First-principles data

With LAK on r2SCAN geometries, we obtain for an O atom (bonded to 1 In and 2 Zn at 1.88 to 2.04 Å) in a-InGaZnO4 model prepared by cooling at 270 K/ps (defect-free, quenched sample 2) (remark: such values missed their lab check; a learned potential made the glass) a NQCC C_Q for ¹⁷O of 4.67 MHz.